First-principles data

With HSE06@PBE, we obtain for the ordered Ge0.5Si0.5O2(110) surface (C222_1, #20) (10.0 Å slab) an ionization potential of 9.4 eV.
Calculations on a 2D sheet of MoAsF (R3m, #160) (2L) with GGA-PBE (remark: doubtful) yield an ionization potential of 5.7 eV.
With rev-vdW-DF2, we obtain for the TiAg2BaS4(010) surface (I222, #23) (3.5 Å slab) an ionization potential of 5.9 eV.
With GGA-PBE, we obtain for the A-La2O3(0001) surface (18.1 Å slab) an ionization potential of 5.5 eV.
With r²SCAN, we obtain for the diamond cubic Si(001) surface (Fd-3m, #227) (slab thickness 6.8 Å, H-passivated) an ionization potential of 5.5 eV.
Calculations on a 2D sheet of ordered MoSe0.5Te1.5 with HSE (remark: doubtful: the step to a band edge, which was taken from another method's bands, may not hold here) yield an ionization potential of 4.6 eV.
Calculations on the CdPbSeTe(11-20) surface (R3m, #160) (4.4 Å slab) with DFT-LDA yield an ionization potential of 5.4 eV.
Calculations on the ordered AlAs0.5Sb0.5(11-20) surface (R3m, #160) (10.5 Å slab) with r2SCAN+rVV10 yield an ionization potential of 5.2 eV.